Calculations on a free-standing 2D crystal of At2 Cd1 (#164) (1-layer-thick film) with DFT (PBEsol) (remark: doubtful: it includes the strain energy of another functional's geometry) yield a formation enthalpy of -0.57 eV per atom. Calculations on a thin (010)-oriented layer of Ca1 Te3 Y2 (thickness ≈ 9 Å, Mg substituted for the outermost Ca) with rMS-RPBEl yield a vacuum work function of 2.68 eV. Calculations on Hf8FeCoZn2 (I4/mmm) with hybrid DFT (HSE06) yield a volume of 19.1 Å^3/atom. With hybrid DFT (HSE06), we obtain for the point defect Se_Cu in stannite Cu₂HgGeS₄ (#121) (1 out of 8) (remark: doubtful) a total spin magnetic moment of the cell of 0.000 Bohr magnetons and a maximum local spin moment of 0.000 Bohr magnetons. With HSE12, we obtain for the (11-20) surface of SrGaSiH (P3m1) (4.2 Å film) an ionization energy of 4.14 eV. With DFT (r2SCAN), we obtain for the neutral point defect V_Pb in Cu1 Pb1 Se3 Yb1 (#63) (periodic cell with 36 atoms) (remark: doubtful) a DOS near EF (about ±0.4 eV) of 2.020 states/eV per atom. Calculations on the point defect Zr_Ca in Ca3 Rh1 Sr1 (#166) (1 out of 21) with DFT (PBEsol) yield a DOS near EF (about ±0.4 eV) of 0.760 states/eV per atom. Calculations on the neutral point defect Bi_Cd in As1 Bi1 Cd2 O6 (#36) (periodic cell with 40 atoms) with hybrid DFT (HSE06) yield a computed largest Eg near the Fermi energy of 3.717 eV and a computed electronic gap between occupied and empty levels of 0.000 eV. Calculations on the point defect In_Ge in Ge3 Hf5 (#193) (1 out of 12) with r²SCAN-L yield a DOS near EF (about ±0.4 eV) of 0.501 states/eV per atom. Calculations on Al4 In1 N2 P3 (#160) with vdW-DF3-opt2 yield a computed electronic gap between occupied and empty levels of 0.000 eV. Calculations on a (101̄0) slab of Ga1 Ir3 Sc2 (#164) (t_film = 11.5 Å) with r²SCAN+SOC yield a vacuum work function of 3.99 eV. Calculations on a (112̄0) slab of Ti₂GaC MAX phase (t_film = 6.1 Å) with AM05 (remark: doubtful: it includes the strain energy of another functional's geometry) yield a surface formation energy of 2.62 J/m^2. Calculations on Ti2TaNb3Mo10 (Pmmm) with DFT (PBEsol) yield a DOS near EF (about ±0.4 eV) of 0.781 states/eV per atom and an energy of mixing ΔE_mix (reference states: TiTa₂Mo₅ and TiNb₂Mo₅, both in space group I4/mmm) of -0.339 meV/atom. Calculations on Pt substituting for Al (site 4 of 4) in kyanite (Al2SiO5) (P-1) (1 in 8) with r²SCAN+rVV10 yield a total spin magnetic moment of the cell of 1 Bohr magnetons and a maximum local spin moment of 0.577 Bohr magnetons. With rev-vdW-DF2, we obtain for the neutral point defect Liᵢ in Pt3 S2 Se6 Zr1 (#156) (36-atom supercell, elemental reference states) a defect formation enthalpy ΔHf of -1.46 eV. With hybrid DFT (HSE06), we obtain for a (010) slab of Pb4 S4 Se1 Sn1 (#8) (t_film = 4.2 Å) a mean nearest-neighbor separation of 2.690 angstrom, a height difference between the highest and lowest nuclei in the film of 2.345 angstrom and a minimum nearest-neighbour distance of 2.613 angstrom. With hybrid DFT (HSE06), we obtain for a (100) slab of As1 Fr1 Se3 (#4) (t_film = 14.8 Å) a computed smallest valence-to-conduction band gap at the same k-point of 1.442 eV. With MS-PBEl, we obtain for the point defect N_O (3-fold site) in Ba1 Hf1 O8 V2 (#164) (x_N = 12.5%) a total spin magnetic moment of the cell of 1 Bohr magnetons and a maximum local spin moment of 0.542 Bohr magnetons. Calculations on Co1 Mn1 S4 V1 (#8) with PET-OMat-S (machine-learned potential) yield an isotropic shear modulus μ (Hill approximation) of 72.23 GPa, an E_Hill of 174.2 GPa, a highest Γ-point phonon frequency of the simulation cell of 429.1 1/cm, an energy of mixing ΔE_mix (reference states: CoV₂S₄ and CoMn₂S₄, both in space group C2/m) of -11.26 meV/atom, a ν_VRH of 0.206 and a polycrystalline P-wave velocity of 6.308 km/s. Calculations on Br substituting for S (site 2 of 4) in Nb2MoVS8 (P-6m2) (1 in 24) with r²SCAN+D3(BJ) yield a unit cell dimension a of 3.268 angstrom, a c-axis lattice parameter of 24.24 angstrom, an average distance from the impurity site to the 3 nearest atoms of 2.620 angstrom and a relative variation of the volume per atom of 0.116 %. Calculations on the point defect Hf_Sr (next to 3 Au and 4 Cu) in Au1 Cu1 Sr2 (#11) (1 out of 16) with r²SCAN+SOC (remark: doubtful: it includes the strain energy of another functional's geometry) yield a substitution energy of 1.65 eV. Calculations on Ti2WAgAl8 (P4mm) with MS2 yield a DOS near EF (about ±0.4 eV) of 0.549 states/eV per atom, a spin polarisation near the Fermi level of 0.23 % and a maximum local spin moment of 0.241 Bohr magnetons. With TASK, we obtain for Ga1 O1 Sc3 (#63) a computed band gap of 0.00 eV. Calculations on a (010) slab of B1 Mn1 Si1 (#11) (t_film = 7.1 Å) with DFT (r2SCAN) (remark: doubtful) yield a DOS near EF (about ±0.2 eV) of 0.292 states/eV per atom, a spin polarisation near the Fermi level of 22.89 % and a maximum local spin moment of 2.811 Bohr magnetons.